* CsAg2TaTe4 (space group Ama2, No. 40): DFT-r2SCAN mean atomic volume 37.3 Å^3/atom